{"compound": "SnSi3", "space_group": "P3m1", "system": "(11-20) surface, 8.1 Å film, hydrogen-capped", "method": "r2SCAN meta-GGA", "ionization potential [eV]": 4.92}
{"compound": "Hf₃Sb₂S₃", "space_group": "P6̄2m, No. 189", "system": "(101̄0) surface, 6.2 Å film", "method": "r2SCAN meta-GGA", "ionization potential [eV]": 3.56}